Computed values

BEEF-vdW run on Ti4AuAg (P4/mmm) finished: density of states within about 0.2 eV of the Fermi level = 0.701 states/eV per atom
HSE06 run on monoclinic InAl₄SbP₄ (Cm) (remark: doubtful) finished: mean electron effective mass = 0.35 electron masses
RPA@r²SCAN run on rhombohedral Ga₃AlN₄ (R3m) finished: formation energy = -0.87 eV per atom
GGA-PBEsol run on tetragonal Hf₂NbAg (P4/mmm) finished: resistivity at 300 K = 29.0 μΩ cm
LDA run on monoclinic Fe₂CoNi₃ (P2/m) finished: formation energy = -0.03 eV per atom
SG4 run on tetragonal Sb₄BNAs₄ (I4̄) finished: volume = 21.2 Å³ per atom
r²SCAN run on triclinic Rb₂ScInIBr₅ (P1) finished: mean electronic relative permittivity = 3.657, long-wavelength refractive index (mean over directions) = 1.912
WC run on cubic MgScIrSn (F4̄3m) finished: volume = 17.5 Å³ per atom
HSE06 run on IrSbP (P21/c), -3% biaxial strain in the (001) plane finished: theoretical band gap = 1.25 eV
HSEsol run on tetragonal RhCo₂Sn (P4/mmm) finished: theoretical band gap = 0.00 eV
HSE06 run on rhombohedral Sn₃AsO₄F₃ (R3) finished: mean electron effective mass = 1.00 electron masses
AM05+SOC run on hexagonal La₂Zn₂GeSn (P6̄m2) finished: density of states within about 0.2 eV of the Fermi level = 0.763 states/eV per atom
GGA-PBEsol run on tetragonal SrHN (I4mm) finished: formation energy = -0.77 eV per atom
WC run on Ti6GeSi2 (P-62m) finished: density of states within about 0.2 eV of the Fermi level = 0.614 states/eV per atom
LDA run on NbSe2Cl2 (C2/m) (remark: doubtful: it includes the strain energy of another functional's geometry) finished: formation energy = -1.06 eV per atom
PBEsol+DMFT run on orthorhombic MoPt (Pmma) finished: largest lasting moment of a d shell in the paramagnet = 0.076 μB, largest instantaneous moment of a d shell = 1.755 μB, mass enhancement of the quasiparticles = 1.084
PET-OMAD-S (machine-learned potential) run on monoclinic GaB₃Sb₂As₂ (Cm), +1% strain applied along the [010] axis finished: lowest optical phonon at the zone centre (negative if imaginary) = 68.30 cm⁻¹
HSE06 run on rhombohedral Mg₄ZnS₅ (R3m) finished: theoretical band gap = 3.88 eV
MS-PBEl run on orthorhombic TaW₃Si₈ (Pmmm) finished: formation energy = -0.29 eV per atom
r²SCAN run on MgHg2ZnTe4 (R3m) finished: mean electron effective mass = 0.04 electron masses
HSE12 run on tetragonal Pt₂AuAl (P4/mmm), fixed Pt₂CuAl cell finished: lowest optical phonon at the zone centre (negative if imaginary) = 98.92 cm⁻¹
GGA-PBEsol run on trigonal MgZn₂S₂Se (P3m1), (0001) plane strained biaxially by +1% finished: lowest optical phonon at the zone centre (negative if imaginary) = 54.05 cm⁻¹, mean lattice thermal conductivity at 300 K = 12.68 W/(m K), lattice thermal conductivity across the c axis at 300 K = 14.11 W/(m K), lattice thermal conductivity along the c axis at 300 K = 9.816 W/(m K), mean lattice thermal conductivity at 300 K with a single isotope of each element = 13.26 W/(m K)
r²SCAN run on tetragonal V₅MoNi₂ (P4̄m2) finished: volume = 12.8 Å³ per atom
BEEF-vdW run on tetragonal ScPtAg (I4mm) finished: formation energy = -0.71 eV per atom
HSE06 run on monoclinic MgCdB₄C₄ (P2/m) finished: hole mass (harmonic mean over directions) = 0.550 m_e
r²SCAN+SOC run on monoclinic Ag₂AuGaF₆ (C2/m) finished: mean electron effective mass = 1.01 electron masses
BEEF-vdW run on HfZrTa2N2 (Imma) finished: density of states within about 0.4 eV of the Fermi level = 0.474 states/eV per atom, energy of mixing from ZrTaN and HfTaN in the P4/nmm structure = 1.552 meV/atom
HSE06 run on B2 NiAl (Pm-3m), +1% uniaxial strain along [110] finished: lowest optical phonon at the zone centre (negative if imaginary) = 283.8 cm⁻¹
PET-OMAD-S (machine-learned potential) run on Al6P2AsSb3 (P3m1), +1.5% biaxial strain in the (11-20) plane finished: volume = 25.4 Å³ per atom
HSE06+D3 run on rhombohedral Ga₂TeSe (R3m), (0001) plane strained biaxially by -1.5% finished: strain normal to the (0001) plane = 1.601 %
HSE03 run on CaPr2S3 (P-3m1) finished: net magnetic moment = 0.71 μB per atom
MACE-MPA-0 (machine-learned potential) run on Ga3Bi3Te4Se2 (P-1) finished: bulk modulus = 28 GPa